* Ca₂RuZn₃ (R3̄m): r2SCAN meta-GGA a 5.436 Å, c 13.07 Å
* YSc₆InN₈ (C2/m), C atom occupying a N lattice site (next to 4 Sc and 2 Y), 1 in 16: r2SCAN meta-GGA a 10.29 Å, unit-cell edge length b 4.568 Å, c 9.175 Å, mean distance between the dopant and its 6 nearest neighbours 2.340 Å, relative change in volume per atom 0.671 %
* AuSn₂Sb (R3m): DFT (PBEsol) a 4.143 Å, c 20.70 Å
* Li10Ga2SeS7 (Cm), close pair: HSE06 hybrid DFT a 12.56 Å, unit-cell edge length b 15.75 Å, c 9.295 Å, shortest Se···Se pair distance d_min 3.761 Å
* TaCo₄Ag (F4̄3m): DFT (PBEsol) a 6.628 Å
* Na₂CdGeO₄ (I4̄): r2SCAN meta-GGA a 5.131 Å, c 8.813 Å
* TiMoCo₆ (Pmm2): DFT (PBEsol) a 4.018 Å, unit-cell edge length b 5.024 Å, c 4.397 Å
* CsLi2H6N3 (Cmcm), P substituting for N (5-fold site), 1 in 12: r2SCAN meta-GGA a 8.942 Å, unit-cell edge length b 11.32 Å, c 5.429 Å, mean distance between the dopant and its 2 nearest neighbours 1.413 Å, relative change in volume per atom 5.836 %
* Nb₁₄MoRh (P4/mmm): r2SCAN meta-GGA a 6.528 Å, c 6.556 Å
* Y₂CdSe₄ (I4₁/amd), Sb atom occupying a Se lattice site, 1 in 16: DFT (PBEsol) a 8.211 Å, c 11.76 Å, mean distance between the dopant and its 4 nearest neighbours 2.957 Å, relative change in volume per atom 1.208 %
* ZrRuAl (P31m), Zn substituting for Al, 1 in 9: r2SCAN meta-GGA a 7.291 Å, c 3.314 Å, mean distance between the dopant and its 4 nearest neighbours 2.667 Å, relative change in volume per atom -0.236 %
* Heusler NbNi2Ga (Fm-3m), Hf substituting for Nb, 1 in 8: r2SCAN meta-GGA a 5.942 Å, mean distance between the dopant and its 8 nearest neighbours 2.621 Å, relative change in volume per atom 0.549 %
* Pt₄SSe₇ (P3m1), Br atom occupying a Se lattice site (site 1 of 7), 1 in 21: r2SCAN+D3(BJ) a 3.711 Å, c 20.93 Å, mean distance between the dopant and its 3 nearest neighbours 2.652 Å, relative change in volume per atom 0.279 %
* Sc5Ti3N8 (R-3m): r2SCAN meta-GGA a 6.193 Å, c 15.23 Å
* Sr₃Zn₈Ga₃ (P1̄): r2SCAN meta-GGA a 4.467 Å, unit-cell edge length b 8.389 Å, c 8.493 Å
* TaMo₃Se₇Te (P1), P atom occupying a Se lattice site (site 1 of 7), 1 in 14: r2SCAN+D3(BJ) a 3.381 Å, unit-cell edge length b 5.850 Å, c 13.33 Å, mean distance between the dopant and its 3 nearest neighbours 2.379 Å, relative change in volume per atom -0.722 %
* Nb4InC2P (P-6m2): r2SCAN meta-GGA a 3.250 Å, c 12.94 Å
* ScGa₄Al₃N₈ (Cm): r2SCAN meta-GGA a 11.70 Å, unit-cell edge length b 3.191 Å, c 11.06 Å
* Zr₅Te₄ (I4/m), Na atom occupying a Zr lattice site (12-fold site), 1 in 15: r2SCAN meta-GGA a 10.84 Å, c 3.926 Å, mean distance between the dopant and its 12 nearest neighbours 3.168 Å, relative change in volume per atom 0.726 %
* Ti3AlC (R-3m), Pb substituting for Ti, 1 in 21: r2SCAN meta-GGA a 5.944 Å, c 7.260 Å, mean distance between the dopant and its 2 nearest neighbours 2.323 Å, relative change in volume per atom 1.942 %
* Si₂Se, freestanding sheet: HSE06 hybrid DFT a 3.600 Å, unit-cell edge length b 3.923 Å, z_max − z_min of the atomic positions 6.983 Å
* Cr3Si-type V₃Ni: r2SCAN meta-GGA a 4.641 Å [experiment: a = 4.712 Å (Cr3Si type (A15))]
* Ru3Rh3Co (R3m): r2SCAN meta-GGA a 2.668 Å, c 45.46 Å, density 11.92 g/cc, mean nearest-neighbour distance 2.624 Å, shortest nearest-neighbor distance 2.565 Å
* Ga₄Al₂AsSb₅ (P1): r2SCAN meta-GGA a 6.067 Å, unit-cell edge length b 7.428 Å, c 8.578 Å
* Al₃PAs₂ (Pm), Te atom occupying a P lattice site (site 1 of 2), 1 in 8: r2SCAN meta-GGA a 6.909 Å, unit-cell edge length b 3.981 Å, c 9.745 Å, mean distance between the dopant and its 4 nearest neighbours 2.686 Å, relative change in volume per atom 1.211 %
* TiNb₂Ge₆ (C222): r2SCAN meta-GGA a 4.948 Å, unit-cell edge length b 8.594 Å, c 6.780 Å, density 7.712 g/cc, mean nearest-neighbour distance 2.662 Å, avg. distance from Ge to its 10 NNs 2.785 Å
* Ni₂AuCu (P4mm), Pt atom occupying a Ni lattice site (12-fold site), 1 in 16: r2SCAN meta-GGA a 2.729 Å, c 6.857 Å, mean distance between the dopant and its 12 nearest neighbours 2.595 Å, relative change in volume per atom 1.528 %
* Si₆C (I4̄m2), Ge atom occupying a Si lattice site (site 4 of 7), 4.17% Ge: r2SCAN meta-GGA a 3.634 Å, c 35.98 Å, mean distance between the dopant and its 4 nearest neighbours 2.333 Å, relative change in volume per atom 0.337 %
* HfTa2AlC2 (P63/mmc): r2SCAN meta-GGA a 3.146 Å, c 19.19 Å
* Ca₂Au₉Sn (C2/m), Pd atom occupying an Au lattice site (6-fold site), 1 in 27: r2SCAN meta-GGA a 9.700 Å, unit-cell edge length b 5.597 Å, c 9.692 Å, mean distance between the dopant and its 6 nearest neighbours 2.716 Å, relative change in volume per atom -0.501 %
* chalcopyrite CuInS2 (I-42d), Ge substituting for Cu, 1 in 8: r2SCAN meta-GGA a 5.580 Å, c 11.32 Å, mean distance between the dopant and its 4 nearest neighbours 2.615 Å, relative change in volume per atom 3.885 %
* Mg₃BN₃ (P6₃/mmc), Ge atom occupying a B lattice site, 16.7% Ge: r2SCAN meta-GGA a 3.543 Å, c 16.25 Å, mean distance between the dopant and its 2 nearest neighbours 1.764 Å, relative change in volume per atom 2.087 %